First-principles data

Formula & Case & Functional & Remark & Isotropic on-site force constant of Mo [eV/Å²] \\
\hline
diamond cubic silicon & molybdenum on a lattice site (Mo$_\text{Si}$), charge-neutral, N↑ − N↓ = 2 & HSE06 hybrid DFT & from a small supercell, whose images affect the defect strongly & 13.5 \\